DFT results

RPBE on r2SCAN geometries gives Ir impurity in Ni3Si (space group Pm-3m) (element-rich limits at μi = μi(pure element) or where a vacancy formation energy reaches zero, other compounds neglected) (remark: the same calculation in r2SCAN missed its lab check) an activation energy for Ni-vacancy-mediated diffusion at equilibrium under Ni-rich conditions, referenced to the most stable site of 2.49 eV and an equilibrium activation energy Q for diffusion via Ni vacancies in the Si-rich limit, measured from its lowest-energy site of 1.92 eV.
DFT-r2SCAN predicts that Y impurity in Ni2Si (space group Pnma) (element-rich limits at μi = μi(pure element) or where a vacancy formation energy reaches zero, other compounds neglected) (remark: this method missed its lab check; this route is in doubt) has an activation energy for Ni-vacancy-mediated diffusion at equilibrium under Ni-rich conditions, referenced to the most stable site of 3.80 eV and an equilibrium activation energy Q for diffusion via Ni vacancies in the Si-rich limit, measured from its lowest-energy site of 1.44 eV.
PBEsol on r2SCAN geometries gives Sn impurity in Al3Ni2 (space group P-3m1) (element-rich limits at μi = μi(pure element) or where a vacancy formation energy reaches zero, other compounds neglected) (remark: the same calculation in r2SCAN missed its lab check; this route is in doubt) an activation energy for Ni-vacancy-mediated diffusion at equilibrium under Ni-rich conditions, referenced to the most stable site of 6.90 eV, an equilibrium activation energy Q for diffusion via Al vacancies in the Ni-rich limit, measured from its lowest-energy site of 2.62 eV, an equilibrium activation energy Q for diffusion via Ni vacancies in the Al-rich limit, measured from its lowest-energy site of 2.76 eV and an activation energy for Al-vacancy-mediated diffusion at equilibrium under Al-rich conditions, referenced to the most stable site of 3.66 eV.